Calculated properties

At the DFT-PBEsol level, kesterite Cu₂ZnGeTe₄ shows a computed E_gap (HOMO-LUMO) of 0.000 eV and a computed widest band gap in the vicinity of the Fermi level of 0.372 eV.
At the DFT-HSE06 level, Mg₂Cd₃S₄Te (R3m) shows a computed widest band gap in the vicinity of the Fermi level of 1.260 eV and a computed E_gap (HOMO-LUMO) of 1.260 eV.
According to r²SCAN+SOC, Au_{Sc}⁰ (14-fold site) in Sc₄AuAg₂In (R3̄m) (32-atom cell) has a density of electronic states g(E) within roughly 0.4 eV on either side of the Fermi level of 0.649 states/eV per atom.
According to r²SCAN+rVV10, V_{Co}⁰ (next to 10 Co and 2 Ti) in TiCo₈ (I4/mmm) (27-atom cell, Ti-rich) (remark: doubtful: it includes the strain energy of another functional's geometry) has an energy of formation of 1.62 eV.
At the optB86b-vdW level, a (101̄1) slab of Ni₃Sn₄ (R3̄m) (10.5 Å film) shows a density of electronic states g(E) within roughly 0.2 eV on either side of the Fermi level of 0.547 states/eV per atom.
At the BEEF-vdW level, calcium diselenite (C2/c) (remark: doubtful: it includes the strain energy of another functional's geometry) shows a formation energy from the elements of -1.50 eV/atom.
According to SOGGA, Cl substituting for Se in BeZnSe2 (P-4m2) (1 in 16) (remark: doubtful: it includes the strain energy of another functional's geometry) has a substitution energy of 1.77 eV.
At the SevenNet-l3i5 (machine-learned potential) level, Bi_{Se} in MgCd₂SSe₂ (Imm2) (1 in 10) shows a substitution energy of 2.36 eV.
According to DFT (LDA), Se_{P} in BaIrP (P2₁3) (1 in 8) (remark: doubtful: it includes the strain energy of another functional's geometry) has a substitution energy of 0.33 eV.
According to DFT (LDA), TiRuIr₂O₈ (Imm2) (remark: doubtful: it includes the strain energy of another functional's geometry) has an excess enthalpy over a mechanical mixture of I41md RuIrO₄ and I41md TiIrO₄ of 17.10 meV atom⁻¹.
According to DFT-HSE06, a (100) slab of HfGe₂BiO₈ (I4̄m2) (3.4 Å film) (remark: doubtful) has a workfunction of 7.49 eV.
At the DFT-HSE06 level, the (010) surface of Ca2GeS4 (Fddd) (12.1 Å film) shows an E_surf of 0.58 J/m².